Calculated properties

formula & symmetry & theory & result \\
\hline
Y$_{3}$C & Immm & r²SCAN+rVV10 & Y 4d PDOS per atom integrated over occupied states 1.9; occupied Y 4d band center relative to the Fermi level -1.29 eV; C 2p PDOS per atom integrated over occupied states 3.4; occupied C 2p band center relative to the Fermi level -1.98 eV \\
Ag$_{5}$F & Cmmm & r2SCAN meta-GGA & Ag 4d PDOS per atom integrated over occupied states 9.9; occupied Ag 4d band center relative to the Fermi level -4.32 eV; F 2p PDOS per atom integrated over occupied states 5.7; occupied F 2p band center relative to the Fermi level -5.00 eV \\
Y$_{3}$MoO$_{6}$ & R$\bar{3}$ & r²SCAN+U & Y 4d PDOS per atom integrated over occupied states 1.2; centre of gravity of the occupied Y 4d states with respect to the top of the valence band -3.85 eV; Mo 4d PDOS per atom integrated over occupied states 4.1; centre of gravity of the occupied Mo 4d states with respect to the top of the valence band -2.60 eV; O 2p PDOS per atom integrated over occupied states 5.0; centre of gravity of the occupied O 2p states with respect to the top of the valence band -3.36 eV \\
Hf2ON2 & P1 & r2SCAN meta-GGA & Hf 5d PDOS per atom integrated over occupied states 1.9; centre of gravity of the occupied Hf 5d states with respect to the top of the valence band -3.33 eV; O 2p PDOS per atom integrated over occupied states 5.0; centre of gravity of the occupied O 2p states with respect to the top of the valence band -4.06 eV; N 2p PDOS per atom integrated over occupied states 4.2; centre of gravity of the occupied N 2p states with respect to the top of the valence band -2.18 eV \\
Ca$_{2}$PdAu$_{6}$ & P$\bar{3}$m1 & r2SCAN meta-GGA & Pd 4d PDOS per atom integrated over occupied states 9.5; occupied Pd 4d band center relative to the Fermi level -2.66 eV; Au 5d PDOS per atom integrated over occupied states 9.8; occupied Au 5d band center relative to the Fermi level -4.63 eV \\
RbH$_{3}$As$_{4}$O$_{12}$ & P1 & r2SCAN meta-GGA & As 4p PDOS per atom integrated over occupied states 1.2; centre of gravity of the occupied As 4p states with respect to the top of the valence band -5.22 eV; O 2p PDOS per atom integrated over occupied states 4.9; centre of gravity of the occupied O 2p states with respect to the top of the valence band -2.48 eV \\
Rb2PdI2Br2 & Pmm2 & r²SCAN+rVV10 & Rb 4p PDOS per atom integrated over occupied states 6.0; centre of gravity of the occupied Rb 4p states with respect to the top of the valence band -9.87 eV; Pd 4d PDOS per atom integrated over occupied states 9.1; centre of gravity of the occupied Pd 4d states with respect to the top of the valence band -1.61 eV; I 5p PDOS per atom integrated over occupied states 5.4; centre of gravity of the occupied I 5p states with respect to the top of the valence band -1.49 eV \\
La$_{3}$GaN & Pm$\bar{3}$m & r²SCAN+rVV10 & La 5d PDOS per atom integrated over occupied states 1.8; occupied La 5d band center relative to the Fermi level -1.68 eV; La 4f PDOS per atom integrated over occupied states 0.2; occupied La 4f band center relative to the Fermi level -1.92 eV; Ga 4s PDOS per atom integrated over occupied states 1.3; occupied Ga 4s band center relative to the Fermi level -5.53 eV \\
BaRuF$_{6}$ & R$\bar{3}$m & r2SCAN meta-GGA & Ba 5p PDOS per atom integrated over occupied states 6.0; centre of gravity of the occupied Ba 5p states with respect to the top of the valence band -11.51 eV; Ru 4d PDOS per atom integrated over occupied states 5.6; centre of gravity of the occupied Ru 4d states with respect to the top of the valence band -4.11 eV; F 2p PDOS per atom integrated over occupied states 5.6; centre of gravity of the occupied F 2p states with respect to the top of the valence band -4.79 eV \\
Pr$_{5}$Si$_{3}$ & I4/mcm & r2SCAN meta-GGA & Pr 5d PDOS per atom integrated over occupied states 2.2; occupied Pr 5d band center relative to the Fermi level -1.57 eV; Si 3p PDOS per atom integrated over occupied states 3.0; occupied Si 3p band center relative to the Fermi level -2.09 eV \\
Sc$_{2}$Mo & P4/nmm & r2SCAN meta-GGA & Sc 3d PDOS per atom integrated over occupied states 1.8; occupied Sc 3d band center relative to the Fermi level -1.09 eV; Mo 4d PDOS per atom integrated over occupied states 5.4; occupied Mo 4d band center relative to the Fermi level -2.06 eV \\
Eu$_{2}$BN$_{2}$I & P2$_{1}$/m & r2SCAN meta-GGA & N 2p PDOS per atom integrated over occupied states 4.1; centre of gravity of the occupied N 2p states with respect to the top of the valence band -4.77 eV; I 5p PDOS per atom integrated over occupied states 5.2; centre of gravity of the occupied I 5p states with respect to the top of the valence band -5.22 eV \\